Simulation summary

crystal & space group & system & functional & remark & result & lab value \\
\hline
Mg$_3$Y$_3$PtAuAl & P$\bar{6}$, no. 174 & - & PBEsol & - & volume 22.1 Å³ per atom & - \\
Ga$_2$Al$_4$AsBi$_5$ & P3m1, no. 156 & - & WC & - & calculated band gap 0.00 eV & - \\
Sr$_4$Zr$_3$O$_{10}$ & I4/mmm, no. 139 & - & PET-MAD-S 1.6 (machine-learned potential) & - & volume 14.7 Å³ per atom & - \\
Ruddlesden-Popper Sr2TiO4 & I4/mmm & +0.5% biaxial strain in the (001) plane & mBJ & doubtful & mean electron mass 0.82 electron masses & - \\
FeIr$_2$Al$_4$ & I4/mmm, no. 139 & - & r²SCAN & - & density of states within about 0.2 eV of the Fermi level 0.248 states/eV per atom; shear modulus (Hill average) 112.1 GPa; Young's modulus (Hill average) 281.4 GPa; elastic constant C11 315.7 GPa; elastic constant C12 123.6 GPa; elastic constant C13 125.7 GPa & - \\
Mn$_4$Pd$_3$Ni & I4/mmm, no. 139 & in the Mn$_4$Co$_3$Ni lattice & r²SCAN & - & net moment 2.23 μB per atom & - \\
MnFe3Al4 & P4/mmm & - & optPBE-vdW & - & density of states within about 0.2 eV of the Fermi level 0.995 states/eV per atom; spin polarisation near the Fermi level -64.67 %; largest spin moment on one atom 2.224 μB & - \\
epsilon carbide (Fe$_3$C) & - & -2.25% (0001) biaxial strain & SCAN & - & density of states within about 0.2 eV of the Fermi level 0.558 states/eV per atom; spin polarisation near the Fermi level -32.78 %; largest spin moment on one atom 2.289 μB & - \\
tetragonal CaTiO3 & I4/mcm & +1.5% uniaxial strain along [110], other dimensions held & evGW0@r²SCAN & - & calculated smallest direct gap 4.345 eV & unstrained CaTiO3 (orthorhombic perovskite, Pnma): smallest direct gap 3.5 eV (Gamma-Gamma, approximate) \\
Nb3WAl2B2 & P3m1 & - & LDA & - & density of states within about 0.2 eV of the Fermi level 0.363 states/eV per atom & - \\
AuCu4In3 & P3m1 & - & AM05 & doubtful: it includes the strain energy of another functional's geometry & energy of formation 0.19 eV per atom & - \\
W$_2$MoCo$_2$Ni$_7$ & C2/m, no. 12 & -4.5% (010) biaxial strain, out-of-plane dimension fixed & r²SCAN & - & density of states within about 0.4 eV of the Fermi level 0.885 states/eV per atom; energy relative to the unstrained cell 99.60 meV/atom; mean in-plane stress, positive in tension -34.24 GPa & - \\
Ir$_3$Co$_4$ & R3m, no. 160 & +2% axial strain in the [1$\bar{1}$00] direction & PBEsol & - & volume 12.4 Å³ per atom & - \\
Li$_8$Si & I4/mmm, no. 139 & - & OFR2 & - & density of states within about 0.2 eV of the Fermi level 0.317 states/eV per atom & - \\
Ga2SeS & P2/m & +1% uniaxial strain along [010], other dimensions held & AK13 & - & hole mass (harmonic mean over directions) 0.839 m_e & - \\
Na$_2$Hg$_2$CaBi$_2$ & R$\bar{3}$m, no. 166 & - & HSE06 & - & volume 30.3 Å³ per atom & - \\
ordered GeS$_{0.4}$Se$_{0.2}$Te$_{0.4}$ & I4mm, no. 107 & - & PBEsol & - & reflectance at 589 nm 64.99 %; refractive index at 589 nm 4.139; extinction coefficient at 589 nm 4.569; refractive index at 193 nm 1.203; extinction coefficient at 193 nm 2.126 & - \\
KIBr$_6$ & P$\bar{1}$, no. 2 & - & r²SCAN & doubtful & mean electron mass 0.95 electron masses & - \\
Li2SnF6 & P-31m & - & PBEsol & - & calculated band gap 5.13 eV & - \\
ZnCu$_7$ & Fm$\bar{3}$m, no. 225 & - & BEEF-vdW & - & bulk modulus 116 GPa & - \\
ScTi2As & Cmcm & on the lattice of ScZr2As & PBEsol & - & density of states within about 0.2 eV of the Fermi level 1.374 states/eV per atom; shear modulus (Hill average) 41.72 GPa; Young's modulus (Hill average) 100.2 GPa; Poisson's ratio (Hill average) 0.201; longitudinal speed of sound in a polycrystal 5.030 km/s; transverse speed of sound in a polycrystal 3.076 km/s & - \\
MgAgCl$_3$ & R$\bar{3}$, no. 148 & - & vdW-DF-cx & doubtful: it includes the strain energy of another functional's geometry & energy of formation -1.49 eV per atom & - \\
Ti5C2N3 & Immm & +1.5% biaxial strain in the (001) plane & SevenNet-0 (machine-learned potential) & - & energy relative to the unstrained cell 7.095 meV/atom; mean in-plane stress, positive in tension 7.571 GPa & - \\
copper zinc silicon sulfide & Pc, no. 7 & -1.5% axial strain in the [100] direction & vdW-DF-cx & - & calculated smallest direct gap 2.053 eV & unstrained Cu2ZnSiS4 (wurtz-stannite, Pmn21): smallest direct gap 3.39 eV (single crystal, E perpendicular to c, extrapolated to 0 K, piezoreflectance) \\
Na2Sc2As2O & I4/mmm & +1.2% uniaxial strain along [001] & PBEsol & - & density of states within about 0.2 eV of the Fermi level 0.102 states/eV per atom; energy relative to the unstrained cell 0.539 meV/atom; uniaxial stress, positive in tension 0.847 GPa & - \\
PbCu3S2Se2 & Fmm2 & - & HSE06 & - & energy of formation -0.26 eV per atom & - \\
CoNi$_2$Pd & P4/mmm, no. 123 & - & PBEsol & - & volume 11.5 Å³ per atom & - \\
Ag3Au3O4 & R-3m & +3.6% uniaxial strain along [0001], other dimensions held & TASK & - & density of states within about 0.2 eV of the Fermi level 0.711 states/eV per atom & - \\
Hf$_3$Pt$_2$NiAl$_3$ & P$\bar{6}$2m, no. 189 & +0.8% axial strain in the [0001] direction & AM05+SOC & - & density of states within about 0.2 eV of the Fermi level 0.323 states/eV per atom & - \\
ZrPtS4 & P2/m & - & PBE0@PBE & - & calculated band gap 1.99 eV & - \\
NiAu$_2$ & Cmcm, no. 63 & - & MACE-MPA-0 (machine-learned potential) & - & shear modulus (Hill average) 34.45 GPa; Young's modulus (Hill average) 95.77 GPa; highest zone-centre vibration of the computed cell 158.5 cm⁻¹; energy relative to the I4/mmm order 39.77 meV/atom; Poisson's ratio (Hill average) 0.390; longitudinal speed of sound in a polycrystal 3.462 km/s & - \\
CaAu$_4$P$_2$ & R$\bar{3}$m, no. 166 & - & PBEsol & - & reflectance at 589 nm 50.94 %; refractive index at 589 nm 3.123; extinction coefficient at 589 nm 2.909; refractive index at 193 nm 1.602; extinction coefficient at 193 nm 1.831 & - \\